| compound | space group | theory | nearest neighbours (V–V) [Å] | nearest neighbours (V–W) [Å] | nearest neighbours (Ti–V) [Å] |
|---|---|---|---|---|---|
| TiV6W | Amm2 | DFT-r2SCAN | 2.62 | 2.62 | 2.63 |